DFT results

The B_N defect (next to 1 Mo and 5 W) in tetragonal ZrW₂MoN₂ (#99) (B doping level: 12.5%) was studied in r²SCAN+SOC, where its average DOS within approximately ±0.4 eV of the Fermi level equals 0.591 states/eV per atom.
monoclinic MoTi₂Al₃ (#6) was studied in r²SCAN, where its average DOS within approximately ±0.4 eV of the Fermi level equals 0.691 states/eV per atom.
Within MVS, cubic NbPtNi₄ (#216) is found to have an average DOS within approximately ±0.4 eV of the Fermi level of 0.872 states/eV per atom.
Within r²SCAN, the Ga_Fe defect (site 1 of 3) in monoclinic Fe₂PtPd (#10) (site fraction 1/16) is found to have an average DOS within approximately ±0.4 eV of the Fermi level of 0.579 states/eV per atom, a spin polarization near the Fermi level of -55.09 %, a net spin magnetization integrated over the cell of 52.28 Bohr magnetons and a maximum atom-resolved spin moment of 3.204 Bohr magnetons.
A neutral Ni vacancy (site 3 of 3) in PtNi5Al6 (Pmmm) (24-atom cell) was studied in LDA, where its average DOS within approximately ±0.4 eV of the Fermi level equals 0.395 states/eV per atom.
The Vac_Pd (q = 0) defect (site 1 of 3) in monoclinic LaPd₆Cu₆ (#12) (26 atoms/cell) was studied in HSE12s, where its average DOS within approximately ±0.4 eV of the Fermi level equals 0.242 states/eV per atom.
The Zr_Hf defect in hexagonal Hf₂MnCo₃ (#194) (site fraction 1/12) was studied in SOGGA (remark: not the ground state), where its average DOS within approximately ±0.4 eV of the Fermi level equals 1.187 states/eV per atom, its spin polarization near the Fermi level equals -12.89 %, its net spin magnetization integrated over the cell equals 20.11 Bohr magnetons and its maximum atom-resolved spin moment equals 2.099 Bohr magnetons.
Within AM05, orthorhombic Ge₃C₂ (#44) is found to have an average DOS within approximately ±0.4 eV of the Fermi level of 0.068 states/eV per atom.
Within GGA-PBEsol, cubic BaIrP (#198) is found to have an average DOS within approximately ±0.4 eV of the Fermi level of 0.306 states/eV per atom.
Within GGA-PBEsol, trigonal TiNb₅Al₂C₄ (#164) is found to have an average DOS within approximately ±0.4 eV of the Fermi level of 0.290 states/eV per atom.
The Se_S defect (next to 1 Ag and 3 Ni) in rhombohedral Ni₆AgS₈ (#148) (site fraction 1/16) was studied in HSE06, where its average DOS within approximately ±0.4 eV of the Fermi level equals 0.397 states/eV per atom.
Co substituting for Ir in IrO2 (P42/mnm) (25% Co) was studied in WC, where its average DOS within approximately ±0.4 eV of the Fermi level equals 0.549 states/eV per atom.
Within LAK, tetragonal Mg₂IrSi₂ (#127) is found to have an average DOS within approximately ±0.4 eV of the Fermi level of 0.157 states/eV per atom.
Within HSE06, the Vac_K (q = 0) defect (16-fold site) in rhombohedral K₈Na₃Tl₁₃ (#166) (24 atoms/cell) (remark: doubtful: the average over energy may be far from the value at the Fermi level itself, and can even change the other way) is found to have an average DOS within approximately ±0.4 eV of the Fermi level of 0.442 states/eV per atom.
tetragonal Mg₄YPt₂ (#136) was studied in HSE06, where its average DOS within approximately ±0.4 eV of the Fermi level equals 0.430 states/eV per atom.
The Nᵢ (q = 0) defect in tetragonal NbRh₅Si (#123) (28 atoms/cell) was studied in r²SCAN+D3(BJ)+SOC, where its average DOS within approximately ±0.4 eV of the Fermi level equals 0.640 states/eV per atom.
The Y_Ta defect (site 3 of 3) in 4H(a)-tantalum diselenide (Y doping level: 6.25%) was studied in mBEEF (remark: doubtful: the cells may differ in a second way, such as a distortion that only some of them made, so their differences needn't come from the stated change), where its average DOS within approximately ±0.4 eV of the Fermi level equals 0.534 states/eV per atom.
Within r²SCAN+D3(BJ), the Sb_Se defect in triclinic NbMoS₃Se (#1) (site fraction 1/6) is found to have an average DOS within approximately ±0.4 eV of the Fermi level of 0.411 states/eV per atom.
Within GGA-PBEsol, the Ta_W defect in hexagonal WRh₃ (#194) (site fraction 1/6) is found to have an average DOS within approximately ±0.4 eV of the Fermi level of 0.670 states/eV per atom.
Within r²SCAN+SOC, the Cu_Pt (q = 0) defect (next to 3 Au, 6 Cu and 3 Pt) in monoclinic Pt₃Au₂Cu₄ (#12) (36 atoms/cell) is found to have an average DOS within approximately ±0.4 eV of the Fermi level of 0.418 states/eV per atom.
The Ge_Zr (q = 0) defect in tetragonal Zr₂TaGe₂ (#127) (40 atoms/cell) was studied in GGA-PBEsol, where its average DOS within approximately ±0.4 eV of the Fermi level equals 0.499 states/eV per atom.
Within r²SCAN+SOC, the I_Te defect in kotulskite (palladium monotelluride) (site fraction 1/16) is found to have an average DOS within approximately ±0.4 eV of the Fermi level of 0.517 states/eV per atom.
Within HISS, monoclinic Hf₂TaSn₂Se₁₀ (#12) is found to have an average DOS within approximately ±0.4 eV of the Fermi level of 0.115 states/eV per atom.
LaRh2GaGe (I4mm) was studied in SCAN+rVV10, where its average DOS within approximately ±0.4 eV of the Fermi level equals 0.451 states/eV per atom.
The Vac_Cu (q = 0) defect in orthorhombic CuFe₂S₃ (#62) (24 atoms/cell) was studied in BEEF-vdW, where its average DOS within approximately ±0.4 eV of the Fermi level equals 0.754 states/eV per atom, its spin polarization near the Fermi level equals -0.45 %, its net spin magnetization integrated over the cell equals 0.159 Bohr magnetons and its maximum atom-resolved spin moment equals 0.154 Bohr magnetons.
The Vac_Zn (q = 0) defect in cubic ScHfRhZn (#216) (32 atoms/cell) was studied in HSE03, where its average DOS within approximately ±0.4 eV of the Fermi level equals 0.501 states/eV per atom.
Within r²SCAN-L, the N_Ga (q = 0) defect (site 1 of 3) in monoclinic Ga₃Al₃NAs₅ (#6) (24 atoms/cell) is found to have an average DOS within approximately ±0.4 eV of the Fermi level of 0.084 states/eV per atom.
orthorhombic ordered Sc₄SnSe₀.₅S₂.₅ (#71) was studied in r²SCAN+SOC, where its average DOS within approximately ±0.4 eV of the Fermi level equals 0.436 states/eV per atom.
Within HSE06, MgPt5Ag2 (C2/m) is found to have an average DOS within approximately ±0.4 eV of the Fermi level of 0.488 states/eV per atom.
Within BEEF-vdW, monoclinic HfTiGaSi₂ (#8) is found to have an average DOS within approximately ±0.4 eV of the Fermi level of 0.507 states/eV per atom and a mixing enthalpy with respect to Immm Hf₂GaSi₂ and Immm Ti₂GaSi₂ of 12.85 meV/atom.
Within HISS, the Ir_Co defect in cubic La₃CoSn (#221) (site fraction 1/8) is found to have an average DOS within approximately ±0.4 eV of the Fermi level of 0.451 states/eV per atom.
Within r²SCAN+SOC, the Ba_La defect (14-fold site) in monoclinic LaRhSn₂ (#12) (site fraction 1/8) is found to have an average DOS within approximately ±0.4 eV of the Fermi level of 0.488 states/eV per atom.